[ωB97M-V without VV10//ωB97X-D3(BJ)] gaseous AlH(iBu), name: hydrido(isobutyl)aluminium: dipole moment μ = 1.07 D
[PBE0-D3(BJ)] gaseous Zn(tfac)2, tfac: trifluoroacetylacetonato: μ = 4.16 D, E_HOMO = -7.52 eV, calculated HOMO–LUMO gap = 5.27 eV, ZPE = 473.4 kJ mol⁻¹, standard absolute molar entropy, 298 K = 651 J/(mol K), strongest IR band position (harmonic) = 1674 cm^-1
[PBE0-D3(BJ)] gaseous GaMe2(vinyl): μ = 0.03 D, E_HOMO = -7.50 eV, calculated HOMO–LUMO gap = 6.37 eV, ZPE = 296.4 kJ mol⁻¹, standard absolute molar entropy, 298 K = 389 J/(mol K), strongest IR band position (harmonic) = 582 cm^-1
[ωB97M-V without VV10//ωB97X-D3(BJ)] gaseous Nb(NEt2)2, name: bis(diethylamido)niobium: dipole moment μ = 0.26 D